Formula & System & Functional & Remark & Result \\
\hline
polar orthorhombic (Pca21) HfO2 with Gd on 6.25% of the cation sites and compensating vacancies on 1.56% of the O sites & (001) film at -3% biaxial strain, one quasi-random Hf30Gd2O63 cell & r2SCAN+rVV10 & - & effective coordination number of Gd 6.3; mean bond length of Gd 2.269 Å; effective coordination number of Hf 6.7; mean bond length of Hf 2.106 Å; effective coordination number of O 3.4; mean bond length of O 2.109 Å \\
ZrO$_{2}$:(Gd,F) in the polar Pca2₁ phase, 6.25% cation-site Gd and 3.12% anion-site F & stress-free, Zr$_{30}$Gd$_{2}$O$_{62}$F$_{2}$ SQS supercell, one configuration & r2SCAN+rVV10 & - & effective coordination number of Gd 6.9; mean bond length of Gd 2.289 Å; effective coordination number of Zr 6.7; mean bond length of Zr 2.147 Å; effective coordination number of O 3.4; mean bond length of O 2.150 Å \\
tetragonal P42/nmc phase of Hf$_{0.5}$Zr$_{0.5}$O$_{2}$ with Y (3.12% of cation sites) and Gd (3.12% of cation sites), charge-balanced by vacancies on 1.56% of the O sublattice & stress-free, Hf$_{15}$Zr$_{15}$YGdO$_{63}$ SQS supercell, one configuration & r2SCAN+rVV10 & - & effective coordination number of Gd 7.9; mean bond length of Gd 2.347 Å; effective coordination number of O 3.4; mean bond length of O 2.159 Å \\
vacancy-compensated antipolar Pbca-Hf$_{0.5}$Zr$_{0.5}$O$_{2}$ (6.25 cation% Y, 6.25 cation% Gd, 3.12% of O sites vacant) & stress-free, Hf$_{14}$Zr$_{14}$Y$_{2}$Gd$_{2}$O$_{62}$ SQS supercell, one configuration & r2SCAN+rVV10 & - & effective coordination number of Gd 6.8; mean bond length of Gd 2.320 Å; effective coordination number of O 3.4; mean bond length of O 2.145 Å \\
Gd-doped antipolar orthorhombic Pbca Hf$_{0.5}$Zr$_{0.5}$O$_{2}$ with 6.25% Gd on the cation sites and 1.56% charge-compensating O vacancies on the O sites & in-plane lattice fixed to the polar phase's (001) plane at -2% biaxial strain, most stable orientation of this phase, one Hf$_{15}$Zr$_{15}$Gd$_{2}$O$_{63}$ special quasirandom structure & r2SCAN+rVV10 & - & effective coordination number of Gd 6.4; mean bond length of Gd 2.291 Å; effective coordination number of Hf 6.8; mean bond length of Hf 2.133 Å; effective coordination number of Zr 6.7; mean bond length of Zr 2.145 Å \\
vacancy-compensated antipolar Pbca-Hf$_{0.5}$Zr$_{0.5}$O$_{2}$ (6.25 cation% Gd, 3.12 cation% Ti, 1.56% of O sites vacant) & stress-free, Zr$_{15}$Hf$_{14}$Gd$_{2}$TiO$_{63}$ SQS supercell, one configuration & r2SCAN+rVV10 & - & effective coordination number of Gd 6.8; mean bond length of Gd 2.298 Å; effective coordination number of Hf 6.6; mean bond length of Hf 2.128 Å; effective coordination number of Zr 6.7; mean bond length of Zr 2.145 Å \\
polar orthorhombic (Pca21) HfO2 with Gd on 12.5% of the cation sites, Ti on 6.25% of the cation sites and compensating vacancies on 3.12% of the O sites & stress-free, one quasi-random Hf26Gd4Ti2O62 cell & r2SCAN+rVV10 & the polar phase is strongly distorted & effective coordination number of Gd 6.9; mean bond length of Gd 2.316 Å; effective coordination number of Hf 6.6; mean bond length of Hf 2.128 Å; effective coordination number of Ti 5.4; mean bond length of Ti 1.957 Å \\
m-HfO$_{2}$ (space group P21/c) with substitutional Gd at 3.12% of cation sites and F at 1.56% of anion sites & stress-free, Hf$_{31}$GdO$_{63}$F SQS supercell, one configuration & r2SCAN+rVV10 & - & effective coordination number of Gd 6.9; mean bond length of Gd 2.265 Å; effective coordination number of Hf 6.7; mean bond length of Hf 2.127 Å; effective coordination number of O 3.4; mean bond length of O 2.130 Å \\
polar orthorhombic Hf$_{0.5}$Zr$_{0.5}$O$_{2}$ whose cation sites are 6.25% Gd and 6.25% Sc, with 3.12% of the O sites vacant to compensate & stress-free, Hf$_{14}$Zr$_{14}$Gd$_{2}$Sc$_{2}$O$_{62}$ SQS supercell, one configuration & r2SCAN+rVV10 & the polar phase is strongly distorted & effective coordination number of Gd 7.5; mean bond length of Gd 2.353 Å; effective coordination number of Hf 6.6; mean bond length of Hf 2.128 Å; effective coordination number of Zr 6.5; mean bond length of Zr 2.138 Å \\
tetragonal P42/nmc phase of ZrO$_{2}$ with Gd (6.25% of cation sites) and Ti (3.12% of cation sites), charge-balanced by vacancies on 1.56% of the O sublattice & stress-free, Zr$_{29}$Gd$_{2}$TiO$_{63}$ SQS supercell, one configuration & r2SCAN+rVV10 & - & effective coordination number of Gd 7.9; mean bond length of Gd 2.347 Å; effective coordination number of Zr 6.7; mean bond length of Zr 2.155 Å; effective coordination number of Ti 4.2; mean bond length of Ti 1.880 Å \\
Gd/Ta co-doped tetragonal ZrO$_{2}$ (P42/nmc) with 6.25% Gd and 6.25% Ta on the cation sites & stress-free, Zr$_{28}$Gd$_{2}$Ta$_{2}$O$_{64}$ SQS supercell, one configuration & r2SCAN+rVV10 & - & effective coordination number of Gd 7.8; mean bond length of Gd 2.337 Å; effective coordination number of Zr 6.6; mean bond length of Zr 2.153 Å; effective coordination number of Ta 4.8; mean bond length of Ta 1.956 Å \\
rutile TiO$_{2}$ with 2 Gd_Ti and 1 V_O per 16-f.u. cell & lowest-energy config. found, stress σ = 0, s.g. P1 & r2SCAN+rVV10 & not checked against measurements; the rutile cell is partly reconstructed; the rutile cell can't hold a distortion that may lower it & effective coordination number of Gd 6.1; largest displacement of Gd from its ideal site 0.38 Å; largest displacement of O from its ideal site 0.46 Å \\
polar orthorhombic (Pca21) ZrO$_{2}$ with Gd on 6.25% of the cation sites and compensating vacancies on 1.56% of the O sites & (001) film, ε$_{xx}$ = ε$_{yy}$ = +2%, single SQS cell (Zr$_{30}$Gd$_{2}$O$_{63}$) & r2SCAN+rVV10 & - & effective coordination number of Gd 6.9; mean bond length of Gd 2.342 Å; effective coordination number of Zr 6.5; mean bond length of Zr 2.153 Å; effective coordination number of O 3.3; mean bond length of O 2.160 Å \\
tetragonal P42/nmc phase of HfO$_{2}$ with Gd (6.25% of cation sites) and Sc (6.25% of cation sites), charge-balanced by vacancies on 3.12% of the O sublattice & stress-free, Hf$_{28}$Gd$_{2}$Sc$_{2}$O$_{62}$ SQS supercell, one configuration & r2SCAN+rVV10 & the tetragonal cell is distorted, and is tetragonal only on average & effective coordination number of Gd 7.3; mean bond length of Gd 2.337 Å; effective coordination number of Hf 6.7; mean bond length of Hf 2.133 Å; effective coordination number of Sc 6.4; mean bond length of Sc 2.153 Å \\
antipolar Pbca-Hf$_{0.5}$Zr$_{0.5}$O$_{2}$ with 12.5% of the host cations replaced by gadolinium and 12.5% by tantalum & stress-free, Hf$_{12}$Zr$_{12}$Gd$_{4}$Ta$_{4}$O$_{64}$ SQS supercell, one configuration & r2SCAN+rVV10 & - & effective coordination number of Gd 6.8; mean bond length of Gd 2.285 Å; effective coordination number of Hf 6.8; mean bond length of Hf 2.139 Å; effective coordination number of Zr 6.8; mean bond length of Zr 2.150 Å \\
Gd-doped antipolar orthorhombic Pbca Hf$_{0.5}$Zr$_{0.5}$O$_{2}$ with 6.25% Gd on the cation sites and 1.56% charge-compensating O vacancies on the O sites & stress-free, Hf$_{15}$Zr$_{15}$Gd$_{2}$O$_{63}$ SQS supercell, one configuration & r2SCAN+rVV10 & - & effective coordination number of Gd 6.4; mean bond length of Gd 2.291 Å; effective coordination number of Hf 6.8; mean bond length of Hf 2.133 Å; effective coordination number of Zr 6.7; mean bond length of Zr 2.146 Å \\
vacancy-compensated antipolar Pbca-HfO$_{2}$ (12.5 cation% Gd, 6.25 cation% Ce, 3.12% of O sites vacant) & stress-free, Hf$_{26}$Gd$_{4}$Ce$_{2}$O$_{62}$ SQS supercell, one configuration & r2SCAN+rVV10 & - & effective coordination number of Gd 6.9; mean bond length of Gd 2.326 Å; effective coordination number of Hf 6.6; mean bond length of Hf 2.132 Å; effective coordination number of Ce 7.5; mean bond length of Ce 2.316 Å \\
monoclinic (P21/c) ZrO$_{2}$ with Gd on 6.25% and Ce on 3.12% of cation sites and compensating vacancies on 1.56% of O sites & stress-free, Zr$_{29}$Gd$_{2}$CeO$_{63}$ SQS supercell, one configuration & r2SCAN+rVV10 & - & effective coordination number of Gd 6.7; mean bond length of Gd 2.299 Å; effective coordination number of Zr 6.6; mean bond length of Zr 2.142 Å; effective coordination number of Ce 6.0; mean bond length of Ce 2.250 Å \\
perovskite SrTiO$_{3}$ with 2 Gd substituting for Sr and 1 Sr vacancy per 8 formula units & zero-stress geometry, most favorable configuration found, SG Pmm2 & r2SCAN+rVV10 & not checked against measurements & effective coordination number of Gd 8; largest displacement of Gd from its ideal site 0.70 Å; mean bond length of Ti 1.928 Å; shortest bond of Ti 1.825 Å; effective coordination number of Ti 5.3; largest displacement of Ti from its ideal site 0.22 Å \\
polar orthorhombic ZrO$_{2}$ whose cation sites are 12.5% Gd and 6.25% Ti, with 3.12% of the O sites vacant to compensate & stress-free, Zr$_{26}$Gd$_{4}$Ti$_{2}$O$_{62}$ SQS supercell, one configuration & r2SCAN+rVV10 & the polar phase is strongly distorted & effective coordination number of Gd 7.0; mean bond length of Gd 2.323 Å; effective coordination number of Zr 6.6; mean bond length of Zr 2.143 Å; effective coordination number of Ti 5.3; mean bond length of Ti 1.955 Å \\
polar orthorhombic (Pca21) ZrO2 with Gd on 12.5% of the cation sites and compensating vacancies on 3.12% of the O sites & (111) film at +2% biaxial strain, one quasi-random Zr28Gd4O62 cell & r2SCAN+rVV10 & the polar phase is strongly distorted; a more distorted form of the stress-free polar phase is lower & effective coordination number of Gd 7.0; mean bond length of Gd 2.348 Å; effective coordination number of Zr 6.3; mean bond length of Zr 2.142 Å; effective coordination number of O 3.2; mean bond length of O 2.158 Å \\
tetragonal P42/nmc phase of ZrO$_{2}$ with Gd (3.12% of cation sites) and Ga (3.12% of cation sites), charge-balanced by vacancies on 1.56% of the O sublattice & stress-free, Zr$_{30}$GdGaO$_{63}$ SQS supercell, one configuration & r2SCAN+rVV10 & - & effective coordination number of Gd 7.8; mean bond length of Gd 2.347 Å; effective coordination number of Zr 6.6; mean bond length of Zr 2.151 Å; effective coordination number of Ga 4.0; mean bond length of Ga 1.883 Å \\
tetragonal (P42/nmc) phase of Hf$_{0.25}$Zr$_{0.75}$O$_{2}$ doped with Gd on 12.5% of cation sites, with 3.12% of the O sites vacant for charge compensation & stress-free, Zr$_{21}$Hf$_{7}$Gd$_{4}$O$_{62}$ SQS supercell, one configuration & r2SCAN+rVV10 & the tetragonal cell is distorted, and is tetragonal only on average & effective coordination number of Gd 7.8; mean bond length of Gd 2.362 Å; effective coordination number of Zr 6.7; mean bond length of Zr 2.153 Å; effective coordination number of Hf 6.6; mean bond length of Hf 2.133 Å \\
tetragonal P42/nmc phase of HfO$_{2}$ with Gd (6.25% of cation sites) and Ti (3.12% of cation sites), charge-balanced by vacancies on 1.56% of the O sublattice & stress-free, Hf$_{29}$Gd$_{2}$TiO$_{63}$ SQS supercell, one configuration & r2SCAN+rVV10 & - & effective coordination number of Gd 7.8; mean bond length of Gd 2.345 Å; effective coordination number of Hf 6.7; mean bond length of Hf 2.136 Å; effective coordination number of Ti 4.4; mean bond length of Ti 1.886 Å \\